Computed values

r²SCAN predicts that ordered PbSe0.4Te0.6 (I4/mmm, No. 139) has a formation energy of -0.56 eV/atom.

DFT-LDA predicts that sulfur substituting for selenium in a sheet of TeSe2 (1/24 substitution) has an ionization potential of 5.28 eV.